DFT results

We ran r2SCAN+rVV10 on Al,F-codoped polar orthorhombic Hf0.5Zr0.5O2 (Pca2₁) with Al on 3.12% of cation sites and F on 1.56% of anion sites (relaxed lattice parameters and positions (zero stress), one Zr16Hf15AlO63F SQS, no configurational averaging) and found that its density is 8.056 g/cm3 and its ω_eff of the polar phonons is 308 1/cm. We ran r2SCAN+rVV10 on ZrO2 in the tetragonal P42/nmc structure with La replacing 6.25% of the cations, charge-balanced by vacancies on 1.56% of the O sites (in-plane cell vectors of the polar phase's (001) plane scaled by -3% biaxial strain, own orientation of lowest energy, one special quasi-random Zr30La2O63 cell) and found that its density is 6.231 g/cm3 and its ω_eff of the polar phonons is 221 1/cm.